DFT results

Calculations on ZrFe₄P₂ (zirconium iron phosphide) (space group P4₂/mnm) with DFT (r2SCAN) yield an average volume of zirconium atoms by Bader partitioning of 13.3 Å³, an average volume of iron atoms by Bader partitioning of 11.0 Å³ and an average volume of phosphorus atoms by Bader partitioning of 16.3 Å³.
With r2SCAN+U+rVV10, we obtain for CsTl2MoCl8 (space group P2/m) a Mo-site V_zz of 2.59 ×10²¹ V/m², a molybdenum electric field gradient (EFG) asymmetry parameter of 0.21, a Mo quadrupolar coupling constant C_Q (absolute value) of 1.38 MHz and a highest pure quadrupole resonance frequency of molybdenum of 0.410 MHz.
Calculations on Cu₂GaAlS₄ (copper gallium aluminum sulfide) (space group I4̄) with DFT (r2SCAN) yield an Al quadrupolar coupling constant C_Q (absolute value) of 0.583 MHz, a highest pure quadrupole resonance frequency of aluminum of 0.175 MHz, a S-site V_zz of 6.15 ×10²¹ V/m², a sulfur electric field gradient (EFG) asymmetry parameter of 0.80, a S quadrupolar coupling constant C_Q (absolute value) of 10.3 MHz and a highest pure quadrupole resonance frequency of sulfur of 5.68 MHz.
With DFT (r2SCAN), we obtain for Ba₂Mg₃InGe₄ (barium magnesium indium germanide) (space group P4̄m2) a mean Bader charge on barium atoms of 1.23 e, a mean Bader charge on magnesium atoms of 1.50 e, a mean Bader charge on indium atoms of 0.11 e and a mean Bader charge on germanium atoms of -1.77 e.
Calculations on Zn2TiWO6 (space group R3) with r2SCAN+U yield an electron occupation of the 3d subshell per zinc atom of 9.9, a zinc 3d band centre (filled states only, valence band top at zero) of -6.42 eV, an electron occupation of the 3d subshell per titanium atom of 1.9, a titanium 3d band centre (filled states only, valence band top at zero) of -5.23 eV, an electron occupation of the 5d subshell per tungsten atom of 3.5 and a tungsten 5d band centre (filled states only, valence band top at zero) of -4.20 eV.
Calculations on intermetallic AgInGa₁₁ (space group C2/m) with DFT (r2SCAN) yield an E_form of 0.15 eV per atom.
Calculations on intermetallic ScTi₃Ir₄ (space group P4/mmm) with DFT (r2SCAN) yield an electron occupation of the 3d subshell per scandium atom of 1.9, a barycentre of the filled part of the Sc 3d band referenced to the Fermi energy of -3.01 eV, an electron occupation of the 3d subshell per titanium atom of 2.8, a barycentre of the filled part of the Ti 3d band referenced to the Fermi energy of -3.05 eV, an electron occupation of the 5d subshell per iridium atom of 8.0 and a barycentre of the filled part of the Ir 5d band referenced to the Fermi energy of -3.60 eV.
Calculations on intermetallic Sc₃AuAl₂ (space group P4/mmm) with DFT (r2SCAN) yield a DOS at E_F of 0.56 per eV per atom.